Computed values

Task: estimate the r²SCAN+D4 result for KAgCdSe2 (P2/c).
Answer: hole effective mass (harmonic mean over directions) 0.878 m_e

Q: What does DFT-r2SCAN give for MgAg2GeS4 (I-4) (remark: doubtful)?
A: The hole effective mass (harmonic mean over directions) is 0.848 m_e.

Task: estimate the DFT (LDA) result for CuAl4GaO8 (R3m) (remark: doubtful).
Answer: hole effective mass (harmonic mean over directions) 6.038 m_e

Q: What does DFT-PBEsol give for Rb4KH5 (R-3m) (remark: doubtful)?
A: The hole effective mass (harmonic mean over directions) is 0.858 m_e.

Q: What does r²SCAN+D4 give for BaHBrCl (Pm) (remark: doubtful)?
A: The hole effective mass (harmonic mean over directions) is 1.118 m_e.

Task: estimate the DFT-r2SCAN result for AgAu₂TeSe₃I (Cm) (remark: doubtful).
Answer: hole effective mass (harmonic mean over directions) 0.875 m_e

Q: What does GFN1-xTB (tight binding) give for B₂NP (Pmc2₁)?
A: The hole effective mass (harmonic mean over directions) is 0.489 m_e, the GH is 197.8 GPa, the modulus of elasticity (Hill average) is 464.8 GPa, the Poisson's ratio νH in the Hill approximation is 0.175 and the hardness (Vickers, empirical estimate) is 29.87 GPa.

Q: What does DFT-PBEsol give for Sc₃In₂AlN₆ (Amm2) (remark: doubtful)?
A: The hole effective mass (harmonic mean over directions) is 0.579 m_e.

Task: estimate the DFT-PBEsol result for Be₄SO₃ (P4̄3m) (remark: doubtful).
Answer: hole effective mass (harmonic mean over directions) 0.671 m_e

Task: estimate the DFT-PBEsol result for InGaAlN3 (Pmm2).
Answer: hole effective mass (harmonic mean over directions) 0.831 m_e, GH 86.60 GPa, modulus of elasticity (Hill average) 222.4 GPa, Poisson's ratio νH in the Hill approximation 0.284 and hardness (Vickers, empirical estimate) 13.08 GPa

Q: What does r²SCAN+D3(BJ) give for RbTaOI₃Br (P1)?
A: The hole effective mass (harmonic mean over directions) is 0.891 m_e, the highest Γ-point phonon frequency of the simulation cell is 579.4 cm⁻¹ and the mixing energy relative to RbTaOBr₄ and RbTaOI₄ in the C2 structure is -0.145 meV per atom.

Q: What does rVV10 give for ScSiTe₃ (P3̄1m)?
A: The hole effective mass (harmonic mean over directions) is 0.321 m_e, the GH is 16.65 GPa, the modulus of elasticity (Hill average) is 41.69 GPa, the elastic constant C11 is 74.88 GPa and the elastic constant C12 is 19.05 GPa.

Q: What does DFT-r2SCAN give for KIF₂ (P6₃/mmc)?
A: The hole effective mass (harmonic mean over directions) is 1.264 m_e.

Q: What does DFT-r2SCAN give for KAuI₂ (P6₃/mmc)?
A: The hole effective mass (harmonic mean over directions) is 1.387 m_e.

Q: What does DFT (LDA) give for AlBPSb (P3m1)?
A: The hole effective mass (harmonic mean over directions) is 0.279 m_e.

Q: What does DFT-PBEsol give for MgCdZn₃Te₅ (R3m)?
A: The hole effective mass (harmonic mean over directions) is 0.238 m_e, the GH is 17.68 GPa, the modulus of elasticity (Hill average) is 46.85 GPa, the elastic constant C11 is 71.85 GPa and the elastic constant C12 is 31.06 GPa.

Q: What does DFT-r2SCAN give for Li₂InAsS₄ (I4̄2m)?
A: The hole effective mass (harmonic mean over directions) is 0.622 m_e.

Task: estimate the rev-vdW-DF2 result for PSeCl (R3m).
Answer: hole effective mass (harmonic mean over directions) 0.713 m_e, GH 17.63 GPa, modulus of elasticity (Hill average) 44.98 GPa, elastic constant C11 94.29 GPa and elastic constant C12 29.40 GPa

Q: What does r²SCAN+D3(BJ) give for In₂Ga₂STe₂Se (Pm)?
A: The hole effective mass (harmonic mean over directions) is 0.317 m_e, the highest Γ-point phonon frequency of the simulation cell is 285.6 cm⁻¹ and the mixing energy relative to In₂Ga₂SSe₃ and In₂Ga₂STe₃ in the Pm structure is -3.351 meV per atom.

Q: What does DFT-PBEsol give for Be₂Al₂Si₂P₅N (P1)?
A: The hole effective mass (harmonic mean over directions) is 0.503 m_e, the GH is 61.94 GPa, the modulus of elasticity (Hill average) is 154.6 GPa, the highest Γ-point phonon frequency of the simulation cell is 684.2 cm⁻¹, the mixing energy relative to BeAlSiN₃ and BeAlSiP₃ in the Cc structure is 133.1 meV per atom and the Poisson's ratio νH in the Hill approximation is 0.248.

Task: estimate the DFT-PBEsol result for Zn₃S₂Te (I4̄m2) (remark: doubtful).
Answer: hole effective mass (harmonic mean over directions) 0.268 m_e

Q: What does DFT (LDA) give for MgPtO₃ (Cmcm) (remark: doubtful)?
A: The hole effective mass (harmonic mean over directions) is 1.735 m_e.

Q: What does DFT-r2SCAN give for AcLaTl₂Se₄ (P2/m)?
A: The hole effective mass (harmonic mean over directions) is 0.354 m_e.

Task: estimate the DFT-HSE06 result for LaAsO₃ (R3m) (remark: doubtful).
Answer: hole effective mass (harmonic mean over directions) 7.798 m_e

Task: estimate the PBEsol+D3(BJ) result for SnCd₄SeTe₄ (R3m).
Answer: hole effective mass (harmonic mean over directions) 0.303 m_e

Q: What does PBEsol+D3(BJ) give for MgZn₃S₂Te₂ (Amm2)?
A: The hole effective mass (harmonic mean over directions) is 0.323 m_e, the GH is 20.10 GPa, the modulus of elasticity (Hill average) is 54.37 GPa, the Poisson's ratio νH in the Hill approximation is 0.352 and the longitudinal sound velocity vl (polycrystalline) is 4.294 km s⁻¹.

Q: What does DFT-PBEsol give for CaSnAs₂ (I4̄2d)?
A: The hole effective mass (harmonic mean over directions) is 0.214 m_e.

Q: What does DFT-r2SCAN give for MgBe₂Se₃ (Cc)?
A: The hole effective mass (harmonic mean over directions) is 0.488 m_e, the GH is 35.82 GPa, the modulus of elasticity (Hill average) is 91.44 GPa, the Poisson's ratio νH in the Hill approximation is 0.276 and the longitudinal sound velocity vl (polycrystalline) is 5.466 km s⁻¹.

Q: What does DFT (LDA) give for La₂SrSnO₆ (R3̄)?
A: The hole effective mass (harmonic mean over directions) is 1.154 m_e, the GH is 48.92 GPa, the modulus of elasticity (Hill average) is 126.8 GPa, the elastic constant C11 is 221.4 GPa and the elastic constant C12 is 102.9 GPa.

Task: estimate the DFT-r2SCAN result for RbBaHgBi (F4̄3m).
Answer: hole effective mass (harmonic mean over directions) 0.406 m_e

Task: estimate the MS-B86bl result for ordered AlP₀.₅As₀.₅ (Pmn2₁) (remark: doubtful).
Answer: hole effective mass (harmonic mean over directions) 0.466 m_e

Q: What does DFT-r2SCAN give for NaCd₂GaO₄ (I4̄2m)?
A: The hole effective mass (harmonic mean over directions) is 0.689 m_e.